First-principles data

r²SCAN gives SrCoIO6 (space group P312) a heat of formation of -1.41 eV/atom.

r²SCAN gives La2MgAu3Ge4 (space group P-4m2) a heat of formation of -0.66 eV/atom.